Q: What does PET-OMat-S (machine-learned potential) give for Mn₃GaN (manganese gallium nitride) (Pm3̄m) ((001)-plane biaxial strain: +1.6%, cell clamped out of plane)?
A: The energy relative to the unstrained cell is 4.694 meV/atom and the mean in-plane stress, positive in tension is 3.986 GPa.

Task: estimate the GFN1-xTB (tight binding) result for ordered Ge₀.₉Si₀.₁ (R3m) ((0001) plane strained biaxially by -2.4%).
Answer: energy relative to the unstrained cell 12.80 meV/atom and mean in-plane stress, positive in tension -3.561 GPa

Q: What does MACE-MPA-0+D3(BJ) (machine-learned potential) give for InGa₅P₃As₃ (Pm) (uniaxial strain ε = +1% along [001])?
A: The energy relative to the unstrained cell is 0.697 meV/atom and the uniaxial stress, positive in tension is 0.990 GPa.

Task: estimate the PET-OMat-S+D3(BJ) (machine-learned potential) result for tetragonal lead(II) titanate (P4mm) (uniaxial strain ε = +1.5% along [110]) (remark: doubtful: it relaxed to a cell whose proportions differ from the given one's by over 8%).
Answer: energy relative to the unstrained cell 1.105 meV/atom and uniaxial stress, positive in tension 2.132 GPa